Compound	Symmetry	Theory	Remark	Bulk elastic modulus [GPa]
Sc4BBrCl4	C2/m	PBEsol	-	37
PbCs2F6	#164	PET-MAD-S 1.6 (machine-learned potential)	-	22
NiSr3	#182	PBEsol	-	19
Ti8Ge4AlSnPb2	#12	MACE-MPA-0 (machine-learned potential)	-	88
AlFeCrHf	#216	MACE-MPA-0 (machine-learned potential)	-	137
NiMg2Si	#194	PBEsol	-	85
InScSi2O7	#5	MACE-MPA-0 (machine-learned potential)	-	150
GaInZnPd4Sc	#71	MACE-MPA-0 (machine-learned potential)	doubtful: it relaxed to a cell whose proportions differ from the given one's by over 8%	114